With HSE, we obtain for trigonal Al<sub>3</sub>PSb<sub>2</sub> in P3m1 (+1.6% [0001] uniaxial strain, lateral dimensions fixed) a calculated band gap of 0.88 eV.